First-principles data

1. La-Ag compound LaAg₂ in I4/mmm, tetragonal: PBEsol frequency of the lowest Γ-point optical mode (negative values denote imaginary frequencies) 101.6 cm-1
2. SrThCl₆ (strontium thorium chloride) in R3̄, rhombohedral, sheared by +2.25% between the [112̄0] and [0001] axes: PBEsol static relative permittivity 7.5